{"formula": "GaAlN2", "sg": "R-3m", "case": "at 3 GPa", "xc": "DFT (PBEsol)", "lowest Γ-point phonon frequency excluding acoustic modes (imaginary reported as negative) [cm^-1]": 138.1, "average lattice thermal conductivity at room temperature [W/mK]": 13.61, "κL (⊥ c, 300 K) [W/mK]": 15.55, "lattice thermal conductivity κL along c at room temperature [W/mK]": 9.735, "mean κ_lat of the monoisotopic crystal at room temperature [W/mK]": 13.70}
{"formula": "orthorhombic C4 Ti1 V3", "sg": "No. 25", "xc": "DFT (r2SCAN)", "lowest Γ-point phonon frequency excluding acoustic modes (imaginary reported as negative) [cm^-1]": 145.6}
{"formula": "tetragonal Al1 Ca1 Lu2 O1", "sg": "No. 123", "xc": "DFT (PBEsol)", "lowest Γ-point phonon frequency excluding acoustic modes (imaginary reported as negative) [cm^-1]": 95.35, "ab-plane electron-phonon resistivity at room temperature [micro-ohm cm]": 26.56, "phonon-induced electrical resistivity in the c direction at room temperature [micro-ohm cm]": 31.84, "λep": 0.345, "electron mean free path (EMFP) at room temperature [nm]": 7.558}
{"formula": "ScCo2Al", "sg": "Fm-3m", "case": "on the lattice of ScCo2Sn", "xc": "DFT (r2SCAN)", "lowest Γ-point phonon frequency excluding acoustic modes (imaginary reported as negative) [cm^-1]": 171.1}
{"formula": "tetragonal Ca2 O7 Sr1 Ti2", "sg": "No. 139", "case": "on the lattice of Ca2SrHf2O7", "xc": "r2SCAN+D3(BJ)", "lowest Γ-point phonon frequency excluding acoustic modes (imaginary reported as negative) [cm^-1]": -231.8, "average ε∞": 4.932, "orientationally averaged refractive index in the long-wavelength limit": 2.221, "refractive index difference ne − no": -0.018}
{"formula": "tetragonal Ba2 Cl1 O3 Sc1", "sg": "No. 129", "xc": "r2SCAN+D3(BJ)-ATM", "lowest Γ-point phonon frequency excluding acoustic modes (imaginary reported as negative) [cm^-1]": 43.41, "average ε∞": 3.785, "orientationally averaged refractive index in the long-wavelength limit": 1.946, "refractive index difference ne − no": -0.007}
{"formula": "trigonal Co1 Ni4 Pd1", "sg": "No. 156", "case": "+1.2% uniaxial strain along [11-20]", "xc": "EAM (force field)", "lowest Γ-point phonon frequency excluding acoustic modes (imaginary reported as negative) [cm^-1]": 57.14}
{"formula": "FeNbF6", "sg": "Fm-3m", "case": "+0.5% biaxial strain in the (001) plane", "xc": "PET-OMat-S (machine-learned potential)", "lowest Γ-point phonon frequency excluding acoustic modes (imaginary reported as negative) [cm^-1]": 28.26}
{"formula": "rhombohedral ordered In0.4Al0.6As0.8Sb0.2", "sg": "No. 160", "xc": "PET-OMAD-S (machine-learned potential)", "lowest Γ-point phonon frequency excluding acoustic modes (imaginary reported as negative) [cm^-1]": 31.55, "average lattice thermal conductivity at room temperature [W/mK]": 12.76, "κL (⊥ c, 300 K) [W/mK]": 15.38, "mean κ_lat of the monoisotopic crystal at room temperature [W/mK]": 12.79}
{"formula": "tetragonal As1 Ca1 Mn1", "sg": "No. 129", "xc": "HSE06+D3(BJ)", "remark": "doubtful", "lowest Γ-point phonon frequency excluding acoustic modes (imaginary reported as negative) [cm^-1]": 111.6}
{"formula": "In3Al4P4As3", "sg": "R3m", "case": "at 4 GPa", "xc": "PET-OMat-S (machine-learned potential)", "lowest Γ-point phonon frequency excluding acoustic modes (imaginary reported as negative) [cm^-1]": 30.43}
{"formula": "cubic Al1 Cs1 H6 Na1 Rb1", "sg": "No. 216", "case": "-0.5% biaxial strain in the (001) plane", "xc": "DFT (r2SCAN)", "lowest Γ-point phonon frequency excluding acoustic modes (imaginary reported as negative) [cm^-1]": 86.15, "average ε∞": 3.290, "orientationally averaged refractive index in the long-wavelength limit": 1.814, "refractive index difference ne − no": 0.003}
{"formula": "Ba3GeO", "sg": "Imma", "xc": "DFT (r2SCAN)", "lowest Γ-point phonon frequency excluding acoustic modes (imaginary reported as negative) [cm^-1]": 13.11}
{"formula": "TaRu5", "sg": "Cmmm", "xc": "DFT (PBEsol)", "lowest Γ-point phonon frequency excluding acoustic modes (imaginary reported as negative) [cm^-1]": 105.6}
{"formula": "rhombohedral Rb1 S1 Tl1", "sg": "No. 160", "xc": "DFT (r2SCAN)", "lowest Γ-point phonon frequency excluding acoustic modes (imaginary reported as negative) [cm^-1]": 63.66, "average ε∞": 5.026, "orientationally averaged refractive index in the long-wavelength limit": 2.242}
{"formula": "monoclinic Ag1 Hf1", "sg": "No. 11", "xc": "MACE-MPA-0 (machine-learned potential)", "lowest Γ-point phonon frequency excluding acoustic modes (imaginary reported as negative) [cm^-1]": 49.88}
{"formula": "K2NbBiO6", "sg": "Fm-3m", "xc": "DFT (PBEsol)", "lowest Γ-point phonon frequency excluding acoustic modes (imaginary reported as negative) [cm^-1]": 83.36, "average lattice thermal conductivity at room temperature [W/mK]": 7.480, "mean κ_lat of the monoisotopic crystal at room temperature [W/mK]": 7.499}
{"formula": "PbRuTeO6", "sg": "P312", "case": "-2% biaxial strain in the (0001) plane", "xc": "hybrid DFT (HSE06)", "lowest Γ-point phonon frequency excluding acoustic modes (imaginary reported as negative) [cm^-1]": 71.35}
{"formula": "AlB2-type CaSi2", "sg": "No. 191", "case": "at 5 GPa", "xc": "DFT (r2SCAN)", "remark": "doubtful", "lowest Γ-point phonon frequency excluding acoustic modes (imaginary reported as negative) [cm^-1]": 34.78}
{"formula": "Cd4Hg3S6Se", "sg": "R3m", "case": "at 1 GPa", "xc": "PET-OMat-S (machine-learned potential)", "lowest Γ-point phonon frequency excluding acoustic modes (imaginary reported as negative) [cm^-1]": 16.83}
{"formula": "A15 Mo3Ir", "case": "+2% uniaxial strain along [111]", "xc": "HSE12", "lowest Γ-point phonon frequency excluding acoustic modes (imaginary reported as negative) [cm^-1]": 58.28}
{"formula": "monoclinic Al5 Cu2 Ru3", "sg": "No. 10", "xc": "MACE-MPA-0 (machine-learned potential)", "lowest Γ-point phonon frequency excluding acoustic modes (imaginary reported as negative) [cm^-1]": 105.7}
{"formula": "tetragonal B1 Ca1 Pd3", "sg": "No. 99", "case": "+1.5% shear strain between [001] and [110]", "xc": "DFT (r2SCAN)", "lowest Γ-point phonon frequency excluding acoustic modes (imaginary reported as negative) [cm^-1]": 110.0}
{"formula": "tetragonal C1 Fe1 Mg1 Ni2", "sg": "No. 123", "case": "-1.5% uniaxial strain along [100], other dimensions held", "xc": "MACE-MPA-0 (machine-learned potential)", "lowest Γ-point phonon frequency excluding acoustic modes (imaginary reported as negative) [cm^-1]": 101.8}